Simulation summary

formula  symmetry  case  method  remark  result
Y3Cu4W8O28(AsO4)  C2  -  HSEsol  -  computed band gap with spin-orbit coupling 2.21 eV; density 7.45 g/cm³; energy above competing phases 61 meV/atom
YIn3Al8Sb12  P1, no. 1  -  HSEsol  -  computed band gap with spin-orbit coupling 1.43 eV; density 4.73 g/cm³; energy above competing phases 80 meV/atom
MgCdSn2As4  I-4, no. 82  temperature: 300, carriers: holes, doping: 19  r²SCAN's bands with HSE06's correction to the gap (with spin-orbit coupling)  -  computed band gap with spin-orbit coupling 0.76 eV
Al48Ge11SiO96  C2/m, no. 12  -  HSE06  -  computed band gap with spin-orbit coupling 5.96 eV
CaPb15Tm8Sb8O48  P1  -  r²SCANh  4f levels left out  computed band gap with spin-orbit coupling 3.78 eV
Sr8Pt7SnTe8O48  P312, no. 149  -  r²SCANh  -  computed band gap with spin-orbit coupling 3.63 eV; density 6.48 g/cm³; energy above competing phases -2 meV/atom
Al16Sb15AsO48  R3, no. 146  -  HSE06  -  computed band gap with spin-orbit coupling 3.88 eV
Sn7GeO16  Immm, no. 71  -  HSE06  -  computed band gap with spin-orbit coupling 2.82 eV
Bi3Ta12O32(AsO4)  Cm, no. 8  -  r²SCANh  -  computed band gap with spin-orbit coupling 4.10 eV; density 8.39 g/cm³; energy above competing phases 30 meV/atom
TiSn9O20  C2/m, no. 12  -  HSE06  -  computed band gap with spin-orbit coupling 3.26 eV
ScAl7C32N16H32Br24  C2  -  HSE06  -  computed band gap with spin-orbit coupling 3.52 eV
LiAg15Ga16Se24S8  P1, no. 1  -  HSE06  -  computed band gap with spin-orbit coupling 1.64 eV; density 5.26 g/cm³; energy above competing phases 5 meV/atom
Mg7Zn4GeO12  P3m1, no. 156  -  r²SCANh  -  computed band gap with spin-orbit coupling 2.41 eV; density 4.95 g/cm³; energy above competing phases 166 meV/atom
Ba24Sc23AlO60  Pm  -  HSE06  -  computed band gap with spin-orbit coupling 4.10 eV
In32O47Se  C2  -  r²SCANh  -  computed band gap with spin-orbit coupling 1.82 eV; density 7.28 g/cm³; energy above competing phases 51 meV/atom
Ag16Be8HfSi7Te32  I-4, no. 82  -  HSEsol  -  computed band gap with spin-orbit coupling 1.59 eV; density 5.93 g/cm³; energy above competing phases 20 meV/atom
Bi4MnFe3O12  P1, no. 1  -  HSE06  -  computed band gap with spin-orbit coupling 2.60 eV
Zn7BeIn8Al8O32  Fmm2, no. 42  -  r²SCANh  -  computed band gap with spin-orbit coupling 3.26 eV; density 5.57 g/cm³; energy above competing phases 110 meV/atom
CaMg28Cd2ZnO32  I4/mmm, no. 139  -  r²SCANh  -  computed band gap with spin-orbit coupling 4.66 eV; density 4.08 g/cm³; energy above competing phases 51 meV/atom
LiCu15Al16Se24S8  P1, no. 1  -  B3LYP  -  computed band gap with spin-orbit coupling 2.69 eV; density 4.17 g/cm³; energy above competing phases 7 meV/atom
Ca18Ga17SbSe18S27  P3m1  -  HSE06  -  computed band gap with spin-orbit coupling 1.20 eV
HgCd3Zn8Te12  P1, no. 1  -  HSEsol  -  computed band gap with spin-orbit coupling 1.47 eV; density 6.02 g/cm³; energy above competing phases 5 meV/atom
Ga31O45(BO3)  P1, no. 1  -  r²SCANh  -  computed band gap with spin-orbit coupling 3.93 eV; density 6.57 g/cm³; energy above competing phases 102 meV/atom
ZrTi7(CO3)16  P-1, no. 2  -  r²SCANh  -  computed band gap with spin-orbit coupling 3.28 eV; density 2.72 g/cm³; energy above competing phases 37 meV/atom